Calculated properties

formula, system, theory, remark, result
wurtzite Al0.75Sc0.25N with Y on 12.5% of the cation sites, "stress-free, one quasi-random Al30Sc12Y6N48 cell", LDA, the same calculation in HSE06 missed its lab check, calculated energy band gap (counting any defect levels) 3.05 eV
monoclinic (P21/c) Hf0.5Zr0.5O2 with Ca on 6.25% of the cation sites and compensating vacancies on 3.12% of the O sites, "stress-free, one quasi-random Hf15Zr15Ca2O62 cell", HSE06 on r2SCAN+rVV10 geometries, not checked against measurements, calculated energy band gap (counting any defect levels) 5.30 eV
1L-NbOCl2 in the NbOI2-type phase, relaxed from a polar start, PBEsol, not checked against measurements, calculated energy band gap 0.77 eV
"ZrO2:Sn (polar orthorhombic, Pca2_1) with Sn on 3.12% of cation sites and 3.12% of O sites vacant, the vacancies uncompensated", "stress-free, one quasi-random Zr31SnO62 cell", HSE06, not checked against measurements, calculated energy band gap (counting any defect levels) 2.42 eV
4-layer WS2 slab with the stacking sequence AbA BcB AbA BcB, "sites lettered from the bottom, anions in capitals", HSE06 on r2SCAN+rVV10 geometries, not checked against measurements, calculated energy band gap 1.72 eV
polar orthorhombic (Pca21) Hf0.5Zr0.5O2 with Mg on 6.25% of the cation sites and compensating vacancies on 3.12% of the O sites, "stress-free, one quasi-random Hf15Zr15Mg2O62 cell", HSE06, not checked against measurements, calculated energy band gap (counting any defect levels) 5.41 eV
"tetragonal Hf0.5Zr0.5O2:Ge (P42/nmc, Ge at 6.25% of cations)", "clamped to the polar phase's (111) plane at -2% biaxial strain, in its own lowest orientation, one quasi-random Hf15Zr15Ge2O64 cell", HSE06 on r2SCAN+rVV10 geometries, "not checked against measurements; the tetragonal cell is distorted, and is tetragonal only on average", calculated energy band gap (counting any defect levels) 5.77 eV
polar orthorhombic (Pca21) ZrO2 with Ba on 6.25% of the cation sites and compensating vacancies on 3.12% of the O sites, "(111) film at -2% biaxial strain, one quasi-random Zr30Ba2O62 cell", r2SCAN, not checked against measurements, calculated energy band gap (counting any defect levels) 4.22 eV
non-polar orthorhombic (Pbcn) HfO2 with Ga on 18.8% of the cation sites and compensating vacancies on 4.69% of the O sites, "stress-free, one quasi-random Hf26Ga6O61 cell", HSE06 on r2SCAN+rVV10 geometries, not checked against measurements, calculated energy band gap (counting any defect levels) 5.21 eV
wurtzite Al0.67Sc0.33N with Mg on 4.17% of the cation sites and O on 4.17% of the anion sites, "stress-free, one quasi-random Al30Sc16Mg2N46O2 cell, uniform polarization reversal through the layered hexagonal structure", HSE06 on r2SCAN+rVV10 geometries, -, calculated energy band gap (at the transition state) 3.00 eV
rutile TiO2 with 2 Ti replaced by Al and 1 oxygen vacancy in a supercell of 8 formula units, "lowest arrangement found, (101) film clamped to the lattice of IrO2, space group P1", HSE06 on r2SCAN+rVV10 geometries, not checked against measurements, calculated energy band gap 3.81 eV
monoclinic (P21/c) Hf0.5Zr0.5O2, "clamped to the polar phase's (011) plane at +1% biaxial strain, in its own lowest orientation, one quasi-random Hf16Zr16O64 cell", HSE06 on r2SCAN+rVV10 geometries, not checked against measurements, calculated energy band gap 5.52 eV
polar Pca2₁ phase of HfO2 with 37.5 cat.% Ce, "stress-free, one quasi-random Hf20Ce12O64 cell, uniform polarization reversal through the tetragonal structure", HSE06 on r2SCAN+rVV10 geometries, the polar phase is strongly distorted, calculated energy band gap (at the transition state) 3.74 eV
"(Mg + Ta)-doped rutile TiO2 (8-f.u. cell, Ti sites substituted with 1 Mg and 2 Ta)", "lowest arrangement found, stress-free, space group Imm2", PBEsol, not checked against measurements, calculated energy band gap 2.08 eV
rutile TiO2/SiO2 (001) superlattice, "2 and 2 cation planes in turn, stress-free, space group P-421m", LDA, not checked against measurements, calculated energy band gap 1.52 eV
B-doped wurtzite Al0.67Sc0.33N with B on 16.7% of cation sites, "stress-free, one quasi-random Al24Sc16B8N48 cell", HSE06 on r2SCAN+rVV10 geometries, this method missed its lab check, calculated energy band gap (counting any defect levels) 3.39 eV